Computed values

Within r²SCAN+rVV10, a surface Ru atom (bonded to O and 9 Ru, and to B of the adsorbate; 1.1 Å below the adsorbate-free surface's top heavy atom) beside intact adsorbed BH3 on (0001) face of ruthenium with 25% of its hcp hollows filled by oxygen in a 2×2 superstructure (coverage 0.99 per nm²) (remark: at best metastable, as a reacted form is lower) is found to have a bond length d(Ru-O) of 2.04 Å, a shortest Ru–Ru bond length of 2.60 Å, a maximum Ru–Ru bond length of 2.82 Å and an interatomic distance of the Ru-B bond (substrate to adsorbate) of 2.17 Å.